Calculated properties

When SrAg2GeSe2S2 in C2 is calculated with r2SCAN meta-GGA (remark: signs depend on the cell's orientation), the piezoelectric stress coefficient (e14) is 0.12 C/m², the piezoelectric stress coefficient (e16) is -0.06 C/m², the piezoelectric stress coefficient (e21) is 0.05 C/m², the piezoelectric stress coefficient (e22) is -0.21 C/m², the piezoelectric stress coefficient (e23) is -0.39 C/m² and the piezoelectric stress coefficient (e25) is 0.28 C/m².
When Cu2SiS3 in Fdd2 is calculated with r2SCAN meta-GGA, the mean on site force constant (Cu) is 67 N/m, the mean on site force constant (Si) is 262 N/m and the mean on site force constant (S) is 178 N/m.
We ran r²SCAN+rVV10 on Hg3BeTe4 in P-43m and found that its highest mode slope is 16.0 cm-1/GPa, its highest mode Gruneisen parameter is 1.89, its least Gruneisen parameter of modes from 50 cm-1 is 1.5 and its bulk modulus is 47 GPa.
When holes in yavapaiite-type BaGe(PO4)2 in C2/m is calculated with HSE06 + SOC, the highest power factor over relaxation time (300 K) is 15 ×10¹⁰ W/(m K² s), the highest power factor over relaxation time (600 K) is 26 ×10¹⁰ W/(m K² s) and the highest power factor over relaxation time (900 K) is 32 ×10¹⁰ W/(m K² s).
When C40 WSi2 is calculated with HSE06 + SOC, the undoped conductivity over relaxation time (300 K) is 0.0012 ×10¹⁸ per Ω m s, the undoped conductivity over relaxation time (600 K) is 0.18 ×10¹⁸ per Ω m s and the undoped conductivity over relaxation time (900 K) is 1.3 ×10¹⁸ per Ω m s.
We ran r2SCAN meta-GGA on NdOsO4 in Pna21 (remark: 4f levels left out) and found that its spontaneous polarisation is 7.1 μC/cm², its switching barrier upper bound is 28.0 meV/atom, its polar well depth upper bound is 28.0 meV/atom, its ideal switching field upper bound is 79.9 MV/cm and its non-polar reference's energy above the crystal is 28.0 meV/atom.
We ran r2SCAN meta-GGA on CaNb2Ru3 in P4/mmm and found that its resistivity rise at 300 K is 0.37 % per K, its resistivity at 77 K is 4.7 μΩ cm, its resistivity of 8nm wire along best of three axes at 300 K is 60 μΩ cm, its current weighted mean free path at 300 K is 16 nm, its Drude lifetime at 300 K is 26 fs and its electronic thermal conductivity by Wiedemann Franz at 300 K is 22 W/(m K).
We ran r2SCAN meta-GGA on ThNCl in P4/nmm and found that its highest polar longitudinal frequency is 633 cm-1.